Computed values

Task: estimate the PBEsol ΔSCF on r²SCAN+rVV10 geometries result for a C atom (bonded to 3 H and Si; C-Si 1.84 Å) of intact adsorbed SiMe3(OEt) on dried amorphous SiO2 substrate with exposed, strained silicon sites and 1.4 × 10¹⁴ free OH groups per cm² (θ = 0.69 nm⁻²) (remark: not checked against measurements; one small patch, and a learned potential made the glass; the surface is metastable, as it has a lower form).
Answer: core-level C 1s binding-energy shift (relative to C bonded to 3 H and Si in gaseous SiMe3(OEt)) 0.15 eV